When TiCo4Pt (F-43m) (-1.5% biaxial strain in the (111) plane, other dimensions held) is calculated with r2SCAN+rVV10 (remark: doubtful), the density of electronic states g(E) within roughly 0.2 eV on either side of the Fermi level is 1.099 states/eV per atom, the spin polarisation in the vicinity of the Fermi level is -59.26 %, the maximum site-projected spin moment is 1.839 Bohr magnetons, the M_orb for the most magnetic atomic species is 0.042 Bohr magnetons, the elastic strain energy is 8.718 meV per atom and the mean in-plane stress σ∥ (positive = tensile) is -7.978 GPa.
We ran DFT-PBEsol on MgMn2Al5 (I4/mmm) and found that its average volume per atom is 15.0 Å^3/atom.
When SrPdAgAsSb (P4/nmm) is calculated with DFT-PBEsol, the density of electronic states g(E) within roughly 0.2 eV on either side of the Fermi level is 0.392 states/eV per atom.
We ran DFT-HSE06 on La4PtCu2Pd (Pmm2) and found that its average volume per atom is 25.8 Å^3/atom.
We ran DFT-PBEsol on Na2IrBr6 (Fm-3m, #225) and found that its average volume per atom is 27.7 Å^3/atom.
When CsScS2 (P6_3/mmc, #194) (at 2 GPa) is calculated with r2SCAN+SOC, the harmonic average of the effective mass of holes over crystal directions is 0.664 mₑ.
When Mg2GdAg (I4/mmm, #139) (at 3 GPa) is calculated with MACE-MPA-0 (machine-learned potential), the average volume per atom is 21.4 Å^3/atom.
When Fe5Sn (P-3m1, #164) (-4.5% isotropic strain within the (0001) plane) is calculated with DFT-r2SCAN, the average volume per atom is 12.5 Å^3/atom.